Computed values

crystal; space group; measured; functional; result
SbSBr; Pnma; -; r²SCAN+rVV10 with independent particles and r²SCAN+rVV10's gap; "electronic permittivity by independent particles 8.76; spread of the onset of absorption between polarisations 0.22 eV"
Ruddlesden–Popper Ba3Sn2O7; -; -; a calculation of effective masses (r²SCAN on HSE06's structure, without spin-orbit coupling); "mean hole mass 3.43 mₑ; density-of-states mass of the electrons 0.39 mₑ; electron mass in the lightest direction 0.33 mₑ; electron mass in the heaviest direction 0.62 mₑ; electrons' distance to the next band at their edge 1.84 eV; density-of-states mass of the holes 9.60 mₑ"
DyHS; P-6m2; -; r²SCAN; formation energy -1.80 eV per atom
V2IrBe3; R-3m; -; r²SCAN; resistivity at 300 K of a square wire 8 nm wide in r2SCAN 30.9 μΩ cm
B2 AgCl; -; AgCl (chlorargyrite, Fm-3m): formation enthalpy -127.07 kJ/mol (298.15 K); r²SCAN+rVV10; formation energy -0.57 eV per atom
LiOsAl2; Fm-3m; -; r²SCAN; calculated band gap 0.00 eV
Cs2CrSnCl6; P4/mmm; -; r²SCAN+rVV10; formation energy -1.78 eV per atom
Ba2ScPaO6; Fm-3m; -; r²SCAN+rVV10; formation energy -3.71 eV per atom